{"compound": "non-crystalline InGaZnO4 formed by cooling at 270 kelvin per picosecond", "system": "96 O atoms, pristine structure from quench run 4", "method": "r2SCAN with semicore states", "remark": "such values missed their lab check; a learned potential made the glass", "¹⁷O C_Q magnitude averaged over all sites [MHz]": 3.50, "mean absolute ¹⁷O quadrupolar coupling constant C_Q over the 40 sites coordinated by 3 metal atoms [MHz]": 4.83, "mean absolute ¹⁷O quadrupolar coupling constant C_Q over the 55 sites coordinated by 4 metal atoms [MHz]": 2.56}